Computed values

formula & case & functional & remark & result \\
\hline
OH-terminated α-cristobalite SiO2(101) (4.9 single Si-OH per nm²) after uptake of 3.7 HF per nm² & 1.63 nm² cell & r2SCAN+rVV10 & - & highest occupied level of the slab (relative to vacuum) -8.10 eV; lowest unoccupied level of the slab (relative to vacuum) -1.90 eV \\
low-density a-InGaZnO4 model with ρ = 4.75 g·cm⁻³ & Zn atom (bonded to 4 O; 2.46 Å from the defect) at interstitial H (charge -1; as a hydroxyl; nearest metals Zn at 2.4 Å, Zn at 2.4 Å, Zn at 2.5 Å, Zn at 2.5 Å and Ga at 2.6 Å) & LAK on r2SCAN geometries & such values missed their lab check; a learned potential made the glass; it may ionize in a larger cell; metals trap two of the electrons, and in HSE06 such forms are almost never as stable as charge +1 & quadrupole coupling C_Q of ⁶⁷Zn -24.8 MHz \\